First-principles data

Q: What does r2SCAN meta-GGA give for germanium-doped P6₃mc InN with 2.78% substitution on the indium sublattice (8.9×10²⁰ dopant atoms/cm³) (neutral dopants in a periodic supercell, undoped r2SCAN lattice parameters, without SOC) (remark: not checked against measurements)?
A: The shift of the valence band maximum on doping, referenced to the host atomic cores is -0.028 eV, the VBM spectral weight is 93 % and the germanium character of the valence band edge is 0.2 %.

Task: estimate the RPBE//r²SCAN+rVV10 result for the etch step *RuO2 + *Cl → RuO2Cl(g) (the Ru is an adatom, and takes Cl from the terrace) on Ru(101̄0) with 6.5×10¹⁴ cm⁻² Cl adsorbed on the terrace (cell area 0.92 nm²) (remark: not checked against measurements; its electronic state is in doubt; r2SCAN+rVV10's magnetism here may be an artefact).
Answer: activation energy Ea 0.22 eV and Ea,rev (from the adsorbed products) 0.41 eV

Task: estimate the r2SCAN meta-GGA result for an O atom (bonded to 1 In, 1 Ga and 1 Zn; 3.35 Å from the defect) at an O vacancy with one H 2.1 Å away (charge -1; as H on metal; the missing O was bonded to 1 Ga and 2 Zn; the metals nearest to the vacant site are Zn at 1.4 Å, Ga at 1.6 Å, Zn at 2.8 Å, Zn at 3.4 Å and Zn at 3.6 Å) in amorphous InGaZnO4 (remark: not checked against measurements; a learned potential made the glass; metals trap two of the electrons, and in HSE06 such forms are almost never as stable as charge +1; without the cell's charged background, about 0.2 eV higher per unit of positive charge; with the core hole its sign may differ).
Answer: O 1s binding energy shift in the initial-state approximation, relative to the O mean in the pristine film 0.08 eV and initial-state ΔBE(O 1s) vs. the same atom without the defect 0.06 eV

Task: estimate the RPBE result for N diffusion along the coincident-site Mo(110)/Si₃N₄(0001) heterointerface (β-Si₃N₄) (surface cell ratio 15:2, misorientation 19.5°, ε1 = 3.6% and ε2 = 1.5% in Si₃N₄) (remark: the same calculation in r2SCAN missed its lab check; an idealized interface).
Answer: ΔE for moving the solute from its most stable bulk Mo site to the segregation site (negative = downhill) -1.90 eV

Q: What does RPBE on rescaled PBEsol geometries give for the [1̄11]-oriented step edge on the (211) face of cubic wolfram in Im3̄m, No. 229 (no reconstruction, monolayer-high) (remark: the same calculation in r2SCAN+rVV10 missed its lab check; not converged with the slab's thickness or the k-mesh; depends on the convention for the terraces' area, here their perpendicular projection)?
A: The formation energy per unit step length extrapolated to the non-interacting step limit from terrace widths between 6.7 and 15.6 Å is 64.8 meV/Å.

Q: What does HSE06 hybrid DFT give for fluorine in an interstitial position next to a titanium dopant on a zirconium site (Fᵢ–Ti_{Zr}) in monoclinic zirconium(IV) oxide in P2₁/c, No. 14 (most stable configuration of each charge state) (remark: not checked against measurements)?
A: The double acceptor level (-/2-) above Ev is 3.92 eV, the pressure coefficient of ε(-1/-2) − EV is 17 meV/GPa and the d(EC − ET)/dp, -1/-2 level is -21 meV/GPa.

Task: estimate the RPBE result for Ru substituting for Sc at the Σ3 (112)[1-10] symmetric tilt grain boundary in L12 Al3Sc (one solute atom per 1.64 nm²) (remark: not checked against measurements).
Answer: minimum segregation energy over all sites, relative to a substitutional site in bulk Al₃Sc (negative if bound) -1.23 eV

Q: What does DD-r²SCAN give for a nickel dopant on an yttrium site (Ni_{Y}) in C-type yttrium sesquioxide (yttrium site having 6 oxygen neighbours, mean distance 2.28 Å, excess of spin-up over spin-down worth 2 μB at charge -1 and 1 μB at charge -2, charge -2 relaxed to a metastable form) (remark: the host also self-traps holes; such values missed their lab check)?
A: The vertical emission energy for radiative capture of a hole by the defect in charge state -2 is 3.90 eV.

Q: What does r²SCAN+rVV10//rev-vdW-DF2 give for the dissociation of adsorbed N₂H₄ into adsorbed NH₂NH and H on C₆H₆-precovered Mo(321) (1.2 C₆H₆ per nm²) (A = 1.67 nm²) (remark: not checked against measurements)?
A: The energy change of the surface reaction, each species adsorbed on its own is -1.31 eV.

Task: estimate the HSE06 hybrid DFT result for a single P-for-Se substitution in a freestanding 2H-WSe₂ monolayer strained in plane to εxx = εyy = +2% (remark: a lower bound, as the guest's own compounds aren't counted; not checked against measurements).
Answer: neutral formation energy, W-rich, with P from black P 0.56 eV and neutral formation energy, Se-rich, with P from black P 1.51 eV

Q: What does r2SCAN meta-GGA give for an O atom (bonded to 2 In and 2 Zn; 3.90 Å from the defect) at interstitial H (charge -1; as a hydroxyl; nearest metals In at 2.6 Å, Zn at 2.6 Å, In at 2.6 Å, In at 2.9 Å and Zn at 2.9 Å) in a-InZnO (In:Zn = 1:1) (remark: such values missed their lab check; a learned potential made the glass; metals trap two of the electrons, and in HSE06 such forms are almost never as stable as charge +1; includes a lasting rearrangement of the glass; the sign means little, as η is near 1)?
A: The electric quadrupole coupling constant C_Q of the O-17 nucleus is -3.24 MHz and the quadrupolar asymmetry is 0.90.

Task: estimate the rev-vdW-DF2 with HSE06 band edges result for a copper dopant on a molybdenum site (Cu_{Mo}) in 2H-molybdenum(IV) telluride in P6₃/mmc, No. 194 (chemical potentials referenced to the elemental phases) (remark: not checked against measurements).
Answer: defect formation energy at mid-gap 3.23 eV and most stable charge state with the Fermi level at midgap 0.00 e